DFT results

Crystal, System, Method, Result
rock-salt Zn0.67Mg0.33O with 8.33% Ga substitution and 4.17% compensating cation vacancies (both per cation site), "fully relaxed Zn26Mg16Ga4O48 supercell, one special quasi-random structure", r²SCAN+rVV10, effective coordination number of Zn 5.9; mean bond length of Zn 2.119 Å; effective coordination number of Mg 5.9; mean bond length of Mg 2.096 Å; effective coordination number of Ga 5.8; mean bond length of Ga 2.004 Å
"hexagonal ZnO (layered, basal planes fixed flat) with 8.33% Na cation-site occupancy and a compensating O-site vacancy fraction of 4.17%", "fully relaxed Zn44Na4O46 supercell, one special quasi-random structure", r²SCAN+rVV10, effective coordination number of Zn 4.3; mean bond length of Zn 2.017 Å; effective coordination number of Na 3.9; mean bond length of Na 2.176 Å; effective coordination number of O 4.4; mean bond length of O 2.025 Å